## a-SiO$_2$ at a surface coverage of 4.1 OH/nm², reaction O-H* + SiH3Me → O-SiH2Me* + H2 (first ligand exchange), simulation cell of area 1.45 nm²
HSE06-D3(BJ)//r2SCAN+rVV10 results
remark: one patch of a glass that a learned potential made
calculated gap between the highest occupied and lowest unoccupied levels of the unreacted thin slab (surface states included): 7.32 eV
highest occupied orbital energy E$_{HOMO}$ of the unreacted slab (vacuum level at zero): -9.09 eV
position of the initial slab's lowest empty electronic state relative to E$_{vac}$: -1.78 eV
calculated energy gap of the thin slab including surface states at the reaction's saddle point: 5.30 eV
calculated energy gap of the reacted thin slab including surface states once any gaseous product has left: 7.08 eV
position of the slab's highest filled level on the vacuum scale following the reaction and release of any volatile product: -8.70 eV